formula, case, functional, remark, binding energy (positive if bound) relative to interstitial H 6.5 Å into the Si (Fermi level at the VBM of Si) [eV], binding energy (positive if bound) relative to interstitial H 6.5 Å into the Si (Fermi level at mid-gap of Si) [eV], binding energy (positive if bound) relative to interstitial H 6.5 Å into the Si (Fermi level at the CBM of Si) [eV]
Si dangling bond (backed by three Si) with added H near the interface of HfO2/SiO2 on Si(001) (model 2), "depth 0.8 Å in the Si, upper (001) face against SiO2, interface 1", DFT (r2SCAN), one site in one model; a lower structure may be missing; the same calculation in HSE06 missed its lab check, 2.18, 2.56, 2.29